Calculated properties

PBEsol gives the (100) ordered Ge0.5Si0.5O2 surface (Pmn21) (5.6 Å slab) an IP of 8.06 eV.

PBE predicts that the (110) YScN2 surface (P4/mmm) (4.7 Å slab) has an IP of 2.84 eV.

PBE gives the (110) surface of Sc2AlN3 (I4/mmm) (8.8 Å film) an IP of 3.61 eV.

PBE gives a sheet of Hf2ZrS6 (P-31m) (1 layer) an IP of 6.37 eV.

HSE06@PBE predicts that a 2D sheet of ordered W0.5Mo0.5Se2 (C2/m) (3 layers thick) has an IP of 5.05 eV.

r2SCAN gives a 2D sheet of stannic sulfide an IP of 7.14 eV.

r2SCAN predicts that the (11-20) wurtzite magnesium telluride surface (6.9 Å slab) has an IP of 6.05 eV.

PBE predicts that the (100) PbSnSTe surface (Pmmn) (4.4 Å slab) has an IP of 4.10 eV.

HSEsol gives the (010) ScGaAlN3 surface (Imm2) (4.4 Å slab) an IP of 5.07 eV.

HSE06 gives the (11-20) 2H-zinc monosulfide surface (3.8 Å slab) an IP of 7.00 eV. Experiment gives ZnS (phase not stated) an ionisation energy of 7.5 eV (photothreshold).

HSE06@PBE predicts that a 2D sheet of BiSbTe3 (C2/m) (2 layers thick) has an IP of 4.88 eV.

PBE predicts that the (001) ordered Ge0.25Si0.75 surface (P2/m) (H-terminated 13.4 Å slab) has an IP of 4.31 eV.

PBEsol predicts that a 2D sheet of ordered Mo0.25W0.75Se1.5Te0.5 (remark: doubtful) has an IP of 4.86 eV.

HSE06@PBE gives the (110) stannic selenide surface (I-42d) (13.4 Å slab) an IP of 6.79 eV.

rev-vdW-DF2 predicts that the (100) hafnium(IV) oxide surface (Pca21) (10.5 Å slab) has an IP of 7.28 eV.

PBEsol predicts that the (11-20) ordered In0.5Sc0.5N surface (P3m1) (7.1 Å slab) has an IP of 4.65 eV.

LAK predicts that the (110) HfSnO4 surface (I41md) (4.8 Å slab) has an IP of 8.17 eV.

PBE predicts that the (11-20) ordered Cd0.5Hg0.5Te surface (P3m1) (11.5 Å slab) has an IP of 5.16 eV.

PBE predicts that a (001)-oriented film of silicon(IV) oxide (t ≈ 9 Å, outermost O atoms replaced with Te) has an IP of 5.65 eV.

optB86b-vdW predicts that a 2D sheet of BiSbSe2Te (C2/m) (number of layers: 1) has an IP of 5.75 eV.

PBEsol predicts that the (11-20) surface of Cu2InAlO4 (P-3m1) (6.1 Å film) has an IP of 4.72 eV.

PBEsol gives the (11-20) InGaAsBi surface (R3m) (11.0 Å slab) an IP of 4.41 eV.

PBE gives the (0001) surface of alpha-Ga2O3 (R-3c) (6.8 Å film) an IP of 7.07 eV.

PBE predicts that the (100) SrPbZrTiO6 surface (I-4) (5.7 Å slab) has an IP of 4.96 eV.